{"compound": "H loss from SiH3N(CH3)2* to give SiH2N(CH3)2* and H* on the Si-terminated (111) facet of CoSi2 already carrying 5.4 Co adatoms per nm²", "system": "1.12 nm² surface supercell", "method": "harmonic transition-state theory on rev-vdW-DF2", "remark": "this method missed its lab check on clean surfaces' barriers; no saddle was found on the path; may be too fast, as any rise to the separated fragments isn't counted", "common logarithm of the reaction probability per molecule striking the surface from the gas at 300 °C": 0.0}
{"compound": "a 3-layer stack of WSi2N4 in AbBcBbA BcCaCcB CaAbAaC stacking", "system": "sites lettered from the bottom, anions in capitals", "method": "optB86b-vdW", "remark": "not checked against measurements; this method probably binds layers somewhat too strongly", "interlayer binding energy per interface [meV/Å²]": 27.48}
{"compound": "amorphous In-Ga-Zn oxide (In:Ga:Zn = 1:3:6)", "system": "O atom (bonded to 1 In, 1 Ga and 1 Zn; 3.11 Å from the defect) at an O vacancy with one H 2.4 Å away (charge -1; as H on metal; the missing O was bonded to 2 In, 1 Ga and 1 Zn; the metals nearest to the vacant site are In at 1.7 Å, Ga at 1.9 Å, Zn at 2.3 Å, In at 2.6 Å and Zn at 3.4 Å)", "method": "HSE06 on r2SCAN geometries", "remark": "such values missed their lab check; a learned potential made the glass; it may ionize in a larger cell; metals trap two of the electrons, and in HSE06 such forms are almost never as stable as charge +1", "C_Q (e²qQ/h) of ¹⁷O [MHz]": 5.20}
{"compound": "CuAu-type In0.5Ga0.5As", "system": "Pd substituting for Ga, ordered phase of the alloy, minimum-energy defect configuration at each q", "method": "HSE06 hybrid DFT", "remark": "the spin is unsure; not checked against measurements", "thermodynamic transition level ε(+1/0) relative to the valence band maximum at a hydrostatic volumetric strain of -1.5% [eV]": 0.002, "thermodynamic transition level ε(+1/0) relative to the valence band maximum at a hydrostatic volumetric strain of +1.5% [eV]": 0.011, "defect level E(+1/0) − E_v in the most stable orientation, uniaxially stressed to +1% strain along [100] in the tetragonal setting [eV]": 0.004}
{"compound": "the intermediate in the aqueous cleavage of the Ge-O bond of Ge(OH)3-OSiH3 (a cluster model of SiGe's oxide) by OH⁻", "system": "no further explicit waters, etchant at 1 mol/L, associative path; at this point: adduct", "method": "ωB97M-V/SMD//B3LYP-D4", "Ge-O WBO (bond to leaving group)": 0.53, "central Ge atomic charge (IAO) [e]": 1.71, "IAO charge on the leaving O [e]": -1.03}
{"compound": "a-In–Ga–Zn–O with cation ratio In:Ga:Zn = 3:2:1", "system": "O atom (bonded to 3 In and 1 Ga; 2.40 Å from the defect) at an O vacancy (charge 0; the missing O was bonded to 2 In, 1 Ga and 1 Zn; nearest metals Ga at 1.5 Å, In at 2.1 Å, In at 2.6 Å, Zn at 2.9 Å and Zn at 3.0 Å)", "method": "r2SCAN meta-GGA", "remark": "not checked against measurements; a learned potential made the glass; with the core hole its sign may differ", "initial-state oxygen 1s core-electron binding energy minus its mean value in the film without defects [eV]": 0.67, "initial-state O 1s core-level shift (CLS) from the same atom's binding energy in the pristine structure [eV]": 0.36}
{"compound": "the gas-phase ligand exchange MoO2Br2 + SiCl(CH3)3 → MoO2BrCl + SiBr(CH3)3", "method": "PBE0-D3(BJ)//ωB97X-D3(BJ)", "remark": "not checked against measurements", "activation enthalpy at 298 K relative to the separated reactants on the singlet surface [kJ/mol]": 99.8}
{"compound": "one Br atom on free-standing graphene with a four-atom hole (one C and its three neighbours)", "system": "at the penetration transition state", "method": "r2SCAN+rVV10", "remark": "bonds of the sheet break open", "net spin magnetisation [μ_B]": 0.00}
{"compound": "fluorinated rutile SnO2(110), with 9.3 F per nm²", "system": "reaction Sn* + 4 F* + 4 HBr(g) → Sn vacancy + SnBr4(g) + 4 HF(g) at a top Sn atom (originally bonded to 5 O and 1 F), 1.29 nm² cell", "method": "ωB97M-V//r2SCAN+rVV10", "remark": "r2SCAN+rVV10 missed its lab check on which materials etch; sensitive to the slab's thickness", "overall reaction energy per removed atom [eV]": 3.74}
{"compound": "ordered Hf0.5Zr0.5O2", "space_group": "Pc", "system": "Ta–La complex (Ta_Hf–La_Zr), polar orthorhombic phase, Hf and Zr in alternate (001) planes, charge +1, spin 1/2, about C1 symmetry, nucleus: Hf with 7 O at 2.01 to 2.33 Å, 2.08 Å from the atom with the most spin", "method": "PBEsol on HSE06 geometries", "remark": "a lower, rearranged state exists; the isotropic part lacks core polarization", "A_iso(¹⁷⁷Hf) [MHz]": -16.1, "axial part (A∥ − A_iso)/2 of the ¹⁷⁷Hf hyperfine tensor [MHz]": -0.79}
{"compound": "the reaction (CH3)2NNH2* → N(CH3)2* + NH2* on Ir(111) precovered with 2.9 CH2CHCH2 per nm²", "system": "1.03 nm² cell", "method": "rev-vdW-DF2", "remark": "the layer rearranges into a higher form than its reference, and a lower one may exist", "breaking N–N bond length in the transition state [angstrom]": 1.82, "TS imaginary mode frequency with a frozen slab (absolute value) [cm⁻¹]": 338, "net adsorbate charge at the transition state from Bader analysis [e]": 0.09, "ZPE correction to E_a,fwd [eV]": -0.07}
{"compound": "pristine α-Al2O3(0001)", "system": "ligand transfer O* + PCl3 → O-PCl2* + Cl*, which hands Cl to a top Al atom (originally bonded to 3 O), surface unit cell of 1.37 nm²", "method": "HSE06-D3(BJ)//r2SCAN+rVV10", "remark": "not checked against measurements", "energy change of reaction from isolated reactants to product, best site found [eV]": -2.12}